First-principles data

DFT-r2SCAN run on InGaZnO₄ in P2/m, monoclinic, silicon replacing gallium, Ga and Zn ordered in rows, charge +1, Cs symmetry finished: mean distance from Si to 4 O neighbours (for the defect's Si) = 1.660 Å, net spin moment = 0 μB
DFT-r2SCAN run on interstitial H at the coincidence interface of B20 CoSi(001) with N-terminated TiN(111), most stable interstitial site, one solute atom per 1.15 nm², matched at 6:15 surface cells, rotated by 0°, TiN strained by 1.5% and -2.4% (remark: not checked against measurements; an idealized interface, with no sites tried inside the TiN; may not be fully relaxed; the host has moments that may be an artifact; the interface was relaxed in a higher electronic state) finished: segregation energy from an interstitial site in bulk CoSi (negative if bound) = -0.85 eV
DFT-r2SCAN run on Si vacancy on the Nb/Si-terminated (11-20) surface of C40 NbSi₂, ideal cut, lowest-energy termination (remark: not checked against measurements; its lowest form is Si vacancy plus Si on Nb's site plus Nb on Si's site; a lower path may exist; this ideal face wouldn't be stable in equilibrium) finished: Vineyard attempt frequency (across [001]) = 9.2 THz, magnitude of the saddle's imaginary frequency (across [001]) = 4.0 THz
DFT-HSE06 run on α-MoSi₂ (remark: not checked against measurements) finished: Fermi surface area summed over both spins = 4.20 Å⁻², mean Fermi velocity = 6.84 ×10⁵ m/s, density of states at the Fermi level = 0.0520 states/(eV atom)